DFT results

RuNi3Si8 (C2/m), at 4.5 GPa by PBE -> atomic volume 13.4 Å³ per atom
trigonal AlB3N2P2 (#156), -1.2% biaxial strain in the (0001) plane by r2SCAN+D3(BJ) -> atomic volume 10.6 Å³ per atom